DFT results

PBEsol ΔSCF on r2SCAN+rVV10 geometries gives a surface Ru atom (bonded to 9 Ru, and to Br of the adsorbate; level with the adsorbate-free surface's top heavy atom) beside intact adsorbed HBr on bare (0001)-oriented ruthenium surface (areal coverage of 0.99 per square nanometer) (remark: at best metastable, as a reacted form is lower) a Ru 3d5/2 core-level binding energy relative to E$_{F}$ (calibrated against one experimental peak) of 279.75 eV and a XPS chemical shift of Ru 3d5/2 from the substrate component of -0.25 eV. r2SCAN ΔSCF on r2SCAN+rVV10 geometries predicts that a surface Ru atom (bonded to 6 Al and 4 Ru, and to O of the adsorbate; level with the adsorbate-free surface's top heavy atom; one of 2 alike) beside intact adsorbed OH on bare RuAl(110) surface (areal coverage of 1.00 per square nanometer) (remark: its lab check passed, but had no case like this; its calibration, in a metal, may not carry over) has a Ru 3d5/2 core-level binding energy relative to E$_{F}$ (calibrated against one experimental peak) of 278.65 eV.